Computed values

monoclinic hafnia (space group P21/c), Ca_Hf–W_Hf complex, charge +1, spin 1/2, about C1 symmetry, nucleus: O with 2 Hf at 2.09 to 2.22 Å and 1 Ca at 2.27 Å, with the most spin
functional: HSE
remark: this charge is never the stable one
¹⁷O HFC principal value A_ii (lowest in magnitude): 80.2 MHz
intermediate-magnitude principal value of the ¹⁷O hyperfine tensor: 81.3 MHz
largest-magnitude principal value of the ¹⁷O hyperfine tensor: -291 MHz
core correction A_1c to the ¹⁷O Fermi-contact hyperfine coupling: 105 MHz

monoclinic ZrO2 (space group P21/c), Co on Zr's site, charge +2, spin 5/2, about C1 symmetry, nucleus: O with 3 Zr at 2.15 to 2.23 Å, 2.93 Å from the atom with the most spin
functional: HSE
remark: a lower, rearranged state exists; the ground state is unsure
¹⁷O HFC principal value A_ii (lowest in magnitude): 14.4 MHz
intermediate-magnitude principal value of the ¹⁷O hyperfine tensor: 14.7 MHz
largest-magnitude principal value of the ¹⁷O hyperfine tensor: -58.9 MHz
core correction A_1c to the ¹⁷O Fermi-contact hyperfine coupling: 20.8 MHz

zinc-blende SiGe, P_Ge–O_i complex, an ordered alloy, charge 0, spin 1/2, about Cs symmetry, nucleus: O with 1 P at 1.59 Å and 1 Si at 1.64 Å, part of the defect, 1.59 Å from the atom with the most spin
functional: HSE
remark: this charge is never the stable one; probably depends on the cell's size; sensitive to the k-mesh
¹⁷O HFC principal value A_ii (lowest in magnitude): -34.3 MHz
intermediate-magnitude principal value of the ¹⁷O hyperfine tensor: -34.3 MHz
largest-magnitude principal value of the ¹⁷O hyperfine tensor: -34.8 MHz
core correction A_1c to the ¹⁷O Fermi-contact hyperfine coupling: -1.01 MHz

c-indium(III) oxide, Ir_In, charge +2, spin 1, on the In site with 6 O at a mean 2.18 Å, about Ci symmetry, nucleus: O with 1 Ir at 2.01 Å and 3 In at 2.23 to 2.28 Å, 2.01 Å from the atom with the most spin, mean of 2 alike
functional: HSE
¹⁷O HFC principal value A_ii (lowest in magnitude): 1.56 MHz
intermediate-magnitude principal value of the ¹⁷O hyperfine tensor: 3.15 MHz
largest-magnitude principal value of the ¹⁷O hyperfine tensor: -8.31 MHz
core correction A_1c to the ¹⁷O Fermi-contact hyperfine coupling: 1.68 MHz

alpha-aluminum oxide, Ru_i, charge +3, spin 1/2, about C1 symmetry, nucleus: O with 3 Al at 1.86 to 2.08 Å and 1 Ru at 1.93 Å, 1.93 Å from the atom with the most spin
functional: HSE
¹⁷O HFC principal value A_ii (lowest in magnitude): 4.78 MHz
intermediate-magnitude principal value of the ¹⁷O hyperfine tensor: 7.17 MHz
largest-magnitude principal value of the ¹⁷O hyperfine tensor: -16.5 MHz
core correction A_1c to the ¹⁷O Fermi-contact hyperfine coupling: 4.12 MHz

wurtzite zinc(II) oxide, In_Zn–N_O complex, charge +1, spin 1/2, about C1 symmetry, nucleus: O with 4 Zn at 1.97 to 1.99 Å, 3.12 Å from the atom with the most spin
functional: HSE
¹⁷O HFC principal value A_ii (lowest in magnitude): -3.28 MHz
intermediate-magnitude principal value of the ¹⁷O hyperfine tensor: -3.32 MHz
largest-magnitude principal value of the ¹⁷O hyperfine tensor: -25.9 MHz
core correction A_1c to the ¹⁷O Fermi-contact hyperfine coupling: 6.36 MHz

alpha-quartz silicon dioxide (space group P3221), F_O–Zr_Si complex, charge 0, spin 1/2, about C1 symmetry, nucleus: O with 2 Si at 1.62 Å, 3.36 Å from the atom with the most spin
functional: HSE
remark: this charge is never the stable one
¹⁷O HFC principal value A_ii (lowest in magnitude): -98.9 MHz
intermediate-magnitude principal value of the ¹⁷O hyperfine tensor: -99.2 MHz
largest-magnitude principal value of the ¹⁷O hyperfine tensor: -113 MHz
core correction A_1c to the ¹⁷O Fermi-contact hyperfine coupling: 1.62 MHz

β-Ga2O3 (space group C2/m), Re on Ga's site, charge +2, spin 1, on the Ga site with 6 O at a mean 2.00 Å, about C1 symmetry, nucleus: O with 2 Ga at 1.87 to 2.01 Å and 1 Re at 1.98 Å, 1.98 Å from the atom with the most spin
functional: HSE
¹⁷O HFC principal value A_ii (lowest in magnitude): -3.44 MHz
intermediate-magnitude principal value of the ¹⁷O hyperfine tensor: 6.40 MHz
largest-magnitude principal value of the ¹⁷O hyperfine tensor: -17.3 MHz
core correction A_1c to the ¹⁷O Fermi-contact hyperfine coupling: 6.92 MHz

rutile titania (space group P42/mnm), Pt_Ti, charge +1, spin 1/2, about C1 symmetry, nucleus: O with 1 Pt at 1.97 Å and 2 Ti at 1.98 Å, 2.76 Å from the atom with the most spin
functional: HSE
¹⁷O HFC principal value A_ii (lowest in magnitude): 2.97 MHz
intermediate-magnitude principal value of the ¹⁷O hyperfine tensor: 3.49 MHz
largest-magnitude principal value of the ¹⁷O hyperfine tensor: -8.13 MHz
core correction A_1c to the ¹⁷O Fermi-contact hyperfine coupling: 2.56 MHz

magnesia (MgO) (space group Fm-3m), Li_Mg–V_Mg complex, charge -1, spin 1, about C2v symmetry, nucleus: O with 4 Mg at 2.10 to 2.20 Å and 1 Li at 2.22 Å, with the most spin, mean of 2 alike
functional: HSE
¹⁷O HFC principal value A_ii (lowest in magnitude): 36.6 MHz
intermediate-magnitude principal value of the ¹⁷O hyperfine tensor: 37.6 MHz
largest-magnitude principal value of the ¹⁷O hyperfine tensor: -144 MHz
core correction A_1c to the ¹⁷O Fermi-contact hyperfine coupling: 50.7 MHz

HZO (HfZrO4) (space group Pc), W_Hf–Y_Hf complex, polar orthorhombic phase, Hf and Zr in alternate (001) planes, charge -1, spin 1, about C1 symmetry, nucleus: O with 1 W at 2.06 Å, 2 Zr at 2.11 to 2.22 Å and 1 Y at 2.35 Å, 2.06 Å from the atom with the most spin
functional: HSE
¹⁷O HFC principal value A_ii (lowest in magnitude): 0.75 MHz
intermediate-magnitude principal value of the ¹⁷O hyperfine tensor: -4.40 MHz
largest-magnitude principal value of the ¹⁷O hyperfine tensor: 6.37 MHz
core correction A_1c to the ¹⁷O Fermi-contact hyperfine coupling: 1.78 MHz

hafnium orthosilicate (HfSiO4) (space group I41/amd), Cu_Hf, charge -1, spin 1, about C2v symmetry, nucleus: O with 1 Si at 1.63 Å, 1 Cu at 1.99 Å and 1 Hf at 2.26 Å, 1.99 Å from the atom with the most spin, mean of 2 alike
functional: HSE
¹⁷O HFC principal value A_ii (lowest in magnitude): -25.2 MHz
intermediate-magnitude principal value of the ¹⁷O hyperfine tensor: -25.5 MHz
largest-magnitude principal value of the ¹⁷O hyperfine tensor: -54.2 MHz
core correction A_1c to the ¹⁷O Fermi-contact hyperfine coupling: 7.29 MHz

ZrSiO4 (space group I41/amd), La on Zr's site next to a vacancy of O, charge -2, spin 1/2, about Cs symmetry, nucleus: O with 1 Si at 1.60 Å, 1 Zr at 2.15 Å and 1 La at 2.39 Å, 2.15 Å from the atom with the most spin
functional: HSE
¹⁷O HFC principal value A_ii (lowest in magnitude): 3.35 MHz
intermediate-magnitude principal value of the ¹⁷O hyperfine tensor: 8.47 MHz
largest-magnitude principal value of the ¹⁷O hyperfine tensor: 8.50 MHz
core correction A_1c to the ¹⁷O Fermi-contact hyperfine coupling: -0.15 MHz

cubic yttria (space group Ia-3), Sc_Y, charge +1, spin 1/2, on the Y site with 6 O at a mean 2.28 Å, about C1 symmetry, nucleus: O with 1 Sc at 2.18 Å and 3 Y at 2.27 to 2.38 Å, 2.85 Å from the atom with the most spin
functional: HSE
¹⁷O HFC principal value A_ii (lowest in magnitude): 2.55 MHz
intermediate-magnitude principal value of the ¹⁷O hyperfine tensor: 2.58 MHz
largest-magnitude principal value of the ¹⁷O hyperfine tensor: -28.3 MHz
core correction A_1c to the ¹⁷O Fermi-contact hyperfine coupling: 8.76 MHz